DFT results

PbSb2O6-type MnSb₂O₆, (11-20) face, slab thickness = 7.8 Å by r²SCAN → IP 6.14 eV
Rb2NaRhCl6 (space group P-3m1), (11-20) surface, 10.4 Å film by MS2 → IP 6.12 eV
monoclinic cesium palladium bromide CsPdBr₃ (space group C2/c), (110) face, slab thickness = 6.3 Å by LDA → IP 5.02 eV
orthorhombic gallium aluminum phosphide GaAl₂P₃ (space group C222₁), (110) face, slab thickness = 10.4 Å by HISS → IP 6.24 eV